Simulation summary

formula; case; functional; remark; O 1s chemical shift in binding energy, referenced to the average of all O sites in the defect-free film [eV]
a-InGaZnO4; O atom (neighbours Zn at 2.02 Å (which has 4 O), In at 2.13 Å (5 O), In at 2.14 Å (6 O), In at 2.27 Å (6 O)), defect-free, quenched sample 2; LAK ΔSCF on r²SCAN geometries; "not checked against measurements; a learned potential made the glass"; 0.23